DFT results

Formula & Space group & System & Method & Bulk modulus [GPa] \\
\hline
hexagonal YBeSi & P6$_3$/mmc, #194 & - & r²SCAN & 98 \\
tetragonal LaPdAuInSb & P4/nmm, #129 & - & r²SCAN & 91 \\
tetragonal ScMgAg & P4/mmm, #123 & - & r²SCAN & 65 \\
monoclinic Lu$_2$IrO$_5$ & C2/m, #12 & - & r²SCAN & 173 \\
cubic GdWRu$_2$ & Fm$\bar{3}$m, #225 & - & r²SCAN & 195 \\
antiperovskite Cr$_3$GaN & - & spin polarization neglected & r²SCAN & 258 \\
AuW2S4Br & Pmc21 & - & r2SCAN+rVV10 & 42 \\
hexagonal TlAuSe & P6$_3$/mmc, #194 & - & r2SCAN+rVV10 & 49 \\
orthorhombic Ni$_4$CdP$_3$ & Imm2, #44 & - & r²SCAN & 160 \\
LaEuHf2N4 & R-3m, #166 & - & r²SCAN & 187 \\
Na2O2 & P-62m & - & r2SCAN+rVV10 & 60 \\
HfCrSi & Pnma & - & GGA-PBE & 176 \\